Calculated properties

| formula | space group | system | theory | remark | sum of Ni atomic spin populations [electrons] | sum of Si atomic spin populations [electrons] | sum of Sn atomic spin populations [electrons] |
|---|---|---|---|---|---|---|---|
| diamond cubic Si | Fd-3m | Sn on Si's site next to interstitial Ni, charge +1, spin 1/2, about Cs symmetry | DD-PBE0 on HSE06 geometries | sensitive to the k-mesh | 0.17 | 0.76 | 0.07 |